Calculated properties

LAK on r2SCAN geometries predicts that an In atom (neighbours O at 2.07, 2.08, 2.11, 2.12 and 2.22 Å; nearest metal Zn at 3.12 Å; 2.6 Å from the defect) at interstitial H (charge 0; as H on metal; nearest metals In at 2.3 Å, In at 2.5 Å, In at 2.6 Å, Ga at 2.7 Å and In at 2.8 Å) in amorphous InGaZnO4 of low density (4.75 g/cm³) (remark: a learned potential made the glass; the structure isn't a minimum in HSE06; the isotropic part lacks core polarization; this form is never the stable one in HSE06) has an isotropic ¹¹⁵In HFCC of -102 MHz, an A_min(¹¹⁵In) (hyperfine principal value of smallest magnitude) of -99.0 MHz, an intermediate-magnitude principal value of the ¹¹⁵In hyperfine tensor of -102 MHz and a ¹¹⁵In hyperfine interaction along the principal axis of strongest coupling of -106 MHz.